Task: estimate the r2SCAN result for Sc on Y's site in cubic Y2O3 (space group Ia-3) (charge 0, on the Y site with 6 O at 2.28 Å, atom: O with 1 Sc at 2.18 Å and 3 Y at 2.26 to 2.33 Å, 2.2 Å from the defect).
Answer: ground-state Bader charge of O -1.45 e and Δq_Bader(O) relative to the pristine bulk 0.02 e

Task: estimate the optB88-vdW//rev-vdW-DF2 result for the reaction HCOOH* → HCO* + OH* on Ru(0001) precovered with 1.9 (MeCp) per nm² (1.59 nm² cell) (remark: not checked against measurements; an adsorbed state may be short-lived).
Answer: Δ_rE for separately adsorbed species -0.64 eV